DFT results

- orthorhombic LaSc (Pmma): vdW-DF-C09 (remark: doubtful: it includes the strain energy of another functional's geometry) mixing energy relative to Sc and La in the P63/mmc structure 35.09 meV atom⁻¹